adsorbed SiH2Cl on Si-terminated tetragonal MoSi2(112) by rev-vdW-DF2 (remark: some starts fell apart, so it may be short-lived) → shortest adsorbate-surface Si-Si bond length 2.35 Å, longest Si-H bond length in the adsorbate 1.50 Å, Si-Cl bond length of the adsorbed species 2.09 Å
SiHF on the Si-terminated (021) facet of TiSi2 in the C49 structure (axis convention a < c < b) by rev-vdW-DF2 → shortest adsorbate-surface Si-Si bond length 2.38 Å, F-Si bond length of the adsorbed species 1.62 Å, Si-H bond length of the adsorbed species 1.50 Å
SiHCl2 adsorbed on Si-terminated ZrSi2(021) (axes c < a < b) by rev-vdW-DF2 → shortest adsorbate-surface Si-Si bond length 2.31 Å, shortest Si–Zr bond length between adsorbate and surface 2.98 Å, shortest H–Zr bond length between adsorbate and surface 2.15 Å, Cl-Si bond length of the adsorbed species 2.06 Å, Si-H bond length of the adsorbed species 1.56 Å
SiFI–NiSi(010) adsorption system (nickel/silicon surface termination, Miller indices in the b < a < c setting) by rev-vdW-DF2 (remark: some starts fell apart, so it may be short-lived) → shortest adsorbate-surface Si-Si bond length 2.33 Å, shortest I–Ni bond length between adsorbate and surface 2.67 Å, F-Si bond length of the adsorbed species 1.61 Å, Si-I bond length of the adsorbed species 2.57 Å
SiH3F/NbSi2(10-12) (Si-terminated) by rev-vdW-DF2 (remark: some starts fell apart, so it may be short-lived) → shortest adsorbate-surface Si-Si bond length 2.64 Å, shortest Si–Nb bond length between adsorbate and surface 2.72 Å, shortest H–Nb bond length between adsorbate and surface 1.90 Å, F-Si bond length of the adsorbed species 1.63 Å, longest Si-H bond length in the adsorbate 1.68 Å
atomic Si adsorbed on Si-terminated Mo3Si(110) by rev-vdW-DF2 → shortest adsorbate-surface Si-Si bond length 2.37 Å, shortest Si–Mo bond length between adsorbate and surface 2.51 Å
adsorbed SiOH on Si-terminated tetragonal WSi2(112) by rev-vdW-DF2 → shortest adsorbate-surface Si-Si bond length 2.34 Å, shortest Si–W bond length between adsorbate and surface 2.64 Å, O-H bond length of the adsorbed species 0.98 Å, O-Si bond length of the adsorbed species 1.66 Å
SiH3 adsorbed on Si-terminated NiSi2(111) precovered with 3.3 acac per nm², 1.54 nm² cell, acac: acetylacetonate by rev-vdW-DF2 → shortest adsorbate-surface Si-Si bond length 2.33 Å, longest Si-H bond length in the adsorbate 1.50 Å
SiCl2F adsorbed on Si-terminated PtSi(011) (axes b < a < c) by rev-vdW-DF2 → shortest adsorbate-surface Si-Si bond length 2.34 Å, F-Si bond length of the adsorbed species 1.60 Å, longest Si-Cl bond length in the adsorbate 2.06 Å